First-principles data

TaMoS₄, sheet / WC / density of states within about 0.2 eV of the Fermi level 0.437 states/eV per atom
trigonal RuCoNi [P3m1, no. 156], +2% equibiaxial strain in (0001) / WC / density of states within about 0.2 eV of the Fermi level 1.470 states/eV per atom / mean Fermi velocity 2.923 10⁵ m/s / spin polarisation near the Fermi level -18.97 % / largest spin moment on one atom 1.400 μB
Si2CGe [Cm], +2% biaxial strain in the (010) plane, other dimensions held / rSCAN (remark: doubtful: the k-mesh, or the interpolation on it, may be too coarse) / density of states within about 0.2 eV of the Fermi level 0.111 states/eV per atom
La2MnFeO6 [R-3] / DFT (LDA) (remark: not the ground state) / density of states within about 0.2 eV of the Fermi level 0.304 states/eV per atom / spin polarisation near the Fermi level -100 % / largest spin moment on one atom 3.772 μB